Computed values

Calculations on a sheet of MoS2 (two layers, turned 180°, S over a hollow) with MACE-MPA-0+D3(BJ) (machine-learned potential) yield a binding energy of the two layers of 0.573 J/m².